First-principles data

Crystal & Space group & System & Theory & Remark & Result \\
\hline
Ni$_{2}$Sc$_{2}$Si & Immm, no. 71 & (100) facet, 7.8 Å thick & r2SCAN+rVV10 & - & density of states within about 0.2 eV of the Fermi energy 0.727 states/eV per atom \\
MnAl & - & (100) film, about 8 Å thick (on the ordered crystal's own axes), with Sn for the outermost Al & HSE06 & - & density of states within about 0.2 eV of the Fermi energy 0.299 states/eV per atom; spin polarization ratio near the Fermi energy -18.78 %; maximum local spin moment 3.848 μB \\
Zn$_{3}$Ca$_{2}$Sr & P4/mmm, no. 123 & (110) facet, 10.4 Å thick & PBEsol & - & density of states within about 0.2 eV of the Fermi energy 0.870 states/eV per atom \\
CuNi$_{2}$Mo & P4/mmm, no. 123 & (110) facet, 7.3 Å thick & mBEEF & doubtful & density of states within about 0.2 eV of the Fermi energy 0.783 states/eV per atom \\
V5Cr4Ni & P4/mmm & (110) surface, 8.2 Å film & HSE06 & - & density of states within about 0.2 eV of the Fermi energy 0.649 states/eV per atom \\
Sn$_{4}$CdTe$_{5}$ & I4/m, no. 87 & (100) facet, 4.9 Å thick & r²SCAN & - & density of states within about 0.2 eV of the Fermi energy 0.299 states/eV per atom \\
La3Cu2Zn7 & C2/m & (100) surface, 8.8 Å film & LDA & - & density of states within about 0.2 eV of the Fermi energy 0.731 states/eV per atom \\
MgWRh2 & P4/mmm & - & r²SCAN & - & density of states within about 0.2 eV of the Fermi energy 0.570 states/eV per atom; average v$_{F}$ 5.883 10⁵ m/s \\
B2 CuBe & - & (110) facet, 3.8 Å thick & r2SCAN+D4 & doubtful & density of states within about 0.2 eV of the Fermi energy 0.429 states/eV per atom \\
CoTiGe & Pnma, no. 62 & (100) facet, 6.1 Å thick & LDA & - & density of states within about 0.2 eV of the Fermi energy 0.611 states/eV per atom \\
ordered Ta$_{0.8}$Nb$_{0.2}$ & I4/m, no. 87 & - & HISS & - & density of states within about 0.2 eV of the Fermi energy 0.999 states/eV per atom \\
Ni$_{4}$Pt$_{4}$Co$_{5}$ & I4/m, no. 87 & (100) facet, 9.2 Å thick & r²SCAN & - & density of states within about 0.2 eV of the Fermi energy 0.928 states/eV per atom; spin polarization ratio near the Fermi energy -73.84 %; maximum local spin moment 2.209 μB \\
Pt$_{7}$MnSi$_{2}$ & I4/mmm, no. 139 & - & LDA & not the ground state & density of states within about 0.2 eV of the Fermi energy 0.438 states/eV per atom; spin polarization ratio near the Fermi energy 9.60 %; maximum local spin moment 3.871 μB \\
TaMoNiAl & F-43m & (110) surface, 4.3 Å film & HISS & - & density of states within about 0.2 eV of the Fermi energy 0.433 states/eV per atom \\
AlMn$_{2}$Si & P4/mmm, no. 123 & (110) facet, 8.1 Å thick & HISS & - & density of states within about 0.2 eV of the Fermi energy 0.395 states/eV per atom; spin polarization ratio near the Fermi energy -51.62 %; maximum local spin moment 3.932 μB \\
Ga$_{2}$RhSr$_{6}$ & P$\bar{6}$2m, no. 189 & (10$\bar{1}$0) facet, 22.9 Å thick & r2SCAN+SOC & - & density of states within about 0.2 eV of the Fermi energy 0.689 states/eV per atom \\